crystal & symmetry & method & modulus of elasticity in shear [GPa] & Young modulus [GPa] & Poisson coefficient & density [g/cm^3] & incompressibility K [GPa] & universal anisotropic index \\
\hline
Zr3Fe7B2 & R-3m & r2SCAN & 86.2 & 218 & 0.27 & 7.35 & 155 & 0.08 \\
C8H10BrNO & P-1 & r²SCAN+rVV10 & 7.4 & 19.3 & 0.31 & 1.81 & 15.7 & 4.2 \\